crystal  system  method  remark  result
Zn at the coincidence-site interface formed by Ru(0001) and WC-structure TaN(0001) with N termination  solute coverage 1 atom per 1.01 nm², 16:13 coincidence cell, 13.9° rotation, TaN strained 2.2% and 2.2%  DFT (r2SCAN)  not checked against measurements; an idealized interface, with no sites tried inside the TaN; the fracture surfaces are metastable  ΔE_seg (free surface) for a solute moving from a bulk Ru substitutional site onto the Ru fracture surface, negative if bound -1.26 eV
Ni solute at the hcp Ru Σ7 (0001) twist grain boundary  Γ = 1/1.33 atoms/nm²  DFT (r2SCAN)  not checked against measurements  E(solute at its most stable site on either fracture surface) − E(solute on a substitutional site in bulk Ru) -0.39 eV
Zr at the coincidence interface of Ru(0001) with N-terminated TiN(111)  one solute atom per 1.01 nm², matched at 16:13 surface cells, rotated by 13.9°, TiN strained by 0.3% and 0.3%  DFT (r2SCAN)  not checked against measurements; an idealized interface, with no sites tried inside the TiN  E_seg^FS, solute from a bulk substitutional site in Ru to the TiN fracture surface (negative = binding) -3.69 eV